Computed values

PET-OMAD-S (machine-learned potential) run on monoclinic GeSiN2O [P2_1], uniaxial [010] strain of +1% finished: average volume per atom = 13 Å3/atom
r2SCAN+D3(BJ) run on α-rhodium(III) oxide finished: lowest ω_opt(Γ) (< 0 if imaginary) = 202.0 cm^-1
DFT-PBE run on orthorhombic HfTiSi2 [Pmc2_1], (001) in-plane biaxial strain of +1.5% finished: density of states N(E) averaged over approximately EF ± 0.2 eV = 0.285 states/eV per atom, strain energy per atom = 5.820 meV/atom, average in-plane stress (tensile positive) = 3.884 GPa
DFT-PBEsol run on trigonal VZr2Se6 [P-3m1] (remark: doubtful: it includes the strain energy of another functional's geometry) finished: formation energy = -1.1 eV per atom
DFT-r2SCAN run on cubic MgPt [P2_13] finished: density of states N(E) averaged over approximately EF ± 0.2 eV = 0.384 states/eV per atom
MACE-MPA-0 (machine-learned potential) run on Na2Li2OTe [R-3m] finished: C11 = 0.33 GPa, C12 = 40.51 GPa, C13 = 25.90 GPa, C33 = 56.33 GPa, C44 = 22.90 GPa
PBE0 run on GaS, sheet finished: VBM depth below vacuum = 7.2 eV
DFT-PBE run on rhombohedral CaZrPd4Sb2 [R-3m], under 2 GPa pressure finished: density of states N(E) averaged over approximately EF ± 0.2 eV = 0.243 states/eV per atom
DFT (LDA) run on Sr2TiCoO6 [P4/mmm], +4.5% uniaxial strain along [001], other dimensions held (remark: doubtful: the k-mesh, or the interpolation on it, may be too coarse) finished: net magnetization = 0.2 μB/atom
PET-OMat-S (machine-learned potential) run on VHfTaC3 [P-3m1], +1.6% uniaxial strain along [0001] finished: average volume per atom = 11 Å3/atom
DFT-PBEsol run on trigonal Ge2Ga2Te5 [P-3m1], (0001) in-plane biaxial strain of -1.5% (remark: doubtful) finished: density of states N(E) averaged over approximately EF ± 0.2 eV = 0.392 states/eV per atom
DFT-PBEsol run on orthorhombic SnTeO4 [Cmmm], under 5 GPa pressure finished: length of lattice vector a = 6.878 Å, lattice constant b = 6.892 Å, lattice constant c = 3.285 Å, mass density = 6.618 g/cc, nearest-neighbor distance averaged over all atoms = 2.078 Å, shortest Te–X distance (X in the first shell) = 2.151 Å